Computed values

rhombohedral Mn<sub>2</sub>SSe<sub>2</sub> (space group R-3m), 2D form, 1-layer-thick film by HSE06 (remark: doubtful: it includes the strain energy of another functional's geometry) → formation energy from the elements -0.7 eV/atom
monoclinic In<sub>7</sub>N<sub>3</sub>P<sub>3</sub>As (space group Cm) by r2SCAN+SOC → formation energy from the elements -0.1 eV/atom
K2LaO6I (space group Fm-3m) by SevenNet-0 (machine-learned potential) → formation energy from the elements -1.8 eV/atom
orthorhombic Au<sub>3</sub>Cu<sub>2</sub>In (space group Cmmm) by HSE06 (remark: doubtful: it includes the strain energy of another functional's geometry) → formation energy from the elements -0.1 eV/atom
orthorhombic HfTa<sub>5</sub>W<sub>6</sub> (space group Immm) by PET-OMat-S (machine-learned potential) → formation energy from the elements 0.0 eV/atom
trigonal Co<sub>3</sub>CuSn<sub>6</sub> (space group P3m1) by MACE-MPA-0 (machine-learned potential) → formation energy from the elements 0.0 eV/atom
hexagonal Hf<sub>2</sub>S (space group P6<sub>3</sub>/mmc) by r2SCAN → formation energy from the elements -1.2 eV/atom
Hf3Ni2Ge4 (space group C2/m) by PBEsol → formation energy from the elements -0.6 eV/atom
SrScCuTe3 (space group Cmcm) by SevenNet-l3i5 (machine-learned potential) → formation energy from the elements -1.1 eV/atom
Y4AgAl3 (space group P4/mmm) by OFR2 (remark: doubtful: it includes the strain energy of another functional's geometry) → formation energy from the elements -0.4 eV/atom
monoclinic In<sub>2</sub>Ga<sub>2</sub>Se<sub>3</sub>Te (space group Pm) by vdW-DF → formation energy from the elements -0.5 eV/atom
tetragonal ScZrRuCo (space group P4mm) by PBEsol → formation energy from the elements -0.5 eV/atom
trigonal Zr<sub>6</sub>CN<sub>2</sub> (space group P-31m) by r2SCAN → formation energy from the elements -1.1 eV/atom
cubic Y<sub>3</sub>ScRh<sub>4</sub>Te<sub>4</sub> (space group P-43m) by mBEEF → formation energy from the elements -1.3 eV/atom
Ca3Ag6Sn4Si2 (space group C2/m) by HSE06 → formation energy from the elements -0.3 eV/atom
InHf3Zr2N4 (space group Cm) by PET-MAD-S 1.6 (machine-learned potential) → formation energy from the elements -1.0 eV/atom
rhombohedral BaCaIrGa (space group R3m) by SOGGA (remark: doubtful: it includes the strain energy of another functional's geometry) → formation energy from the elements -0.4 eV/atom
BaMgCu2 (space group P63/mmc) by r2SCAN → formation energy from the elements 0.0 eV/atom
orthorhombic BeCd<sub>2</sub>SeTe<sub>2</sub> (space group Imm2) by HSE06 → formation energy from the elements -0.6 eV/atom
monoclinic Ga<sub>4</sub>Al<sub>3</sub>InAs<sub>6</sub>Sb<sub>2</sub> (space group Cm) by HSE06 (remark: doubtful: it includes the strain energy of another functional's geometry) → formation energy from the elements -0.4 eV/atom
Pd8AuIn2 (space group C2/m) by HSE06 (remark: doubtful: it includes the strain energy of another functional's geometry) → formation energy from the elements -0.5 eV/atom
monoclinic MgZnCd<sub>4</sub>S<sub>2</sub>Se<sub>4</sub> (space group Cm) by PET-OMAD-S (machine-learned potential) → formation energy from the elements -0.7 eV/atom
triclinic CoNi<sub>2</sub>B (space group P1) by PBEsol (remark: doubtful: the cells may differ in a second way, such as a distortion that only some of them made, so their differences needn't come from the stated change) → formation energy from the elements -0.2 eV/atom
tetragonal ordered SnS<sub>0.2</sub>Se<sub>0.8</sub> (space group I4/mmm) by PET-MAD-S 1.6 (machine-learned potential) → formation energy from the elements -0.4 eV/atom
Bi2Sb2S3Se3 (space group Pmc21) by HSE06+D3(BJ) (remark: doubtful: it includes the strain energy of another functional's geometry) → formation energy from the elements -0.4 eV/atom
orthorhombic Ni<sub>3</sub>Cu<sub>5</sub> (space group Cmmm) by r2SCAN → formation energy from the elements 0.1 eV/atom
Pt3SSe3Te2 (space group Cm) by PET-OMAD-S (machine-learned potential) → formation energy from the elements -0.4 eV/atom
triclinic Cu<sub>2</sub>ZnSiSe<sub>4</sub> (space group P1) by PBEsol → formation energy from the elements -0.4 eV/atom
tetragonal TiAlN (space group I-4m2) by r2SCAN → formation energy from the elements -0.9 eV/atom
monoclinic Zn<sub>2</sub>SnPbAs<sub>2</sub>Sb<sub>2</sub> (space group C2) by SevenNet-0 (machine-learned potential) (remark: doubtful: it relaxed to a cell whose proportions differ from the given one's by over 8%) → formation energy from the elements -0.1 eV/atom
orthorhombic Hf<sub>5</sub>TiCuTe<sub>2</sub> (space group Amm2) by r2SCAN → formation energy from the elements -0.4 eV/atom
triclinic Sr<sub>2</sub>IrBiO<sub>6</sub> (space group P-1) by LDA (remark: not the ground state; doubtful: it includes the strain energy of another functional's geometry) → formation energy from the elements -2.2 eV/atom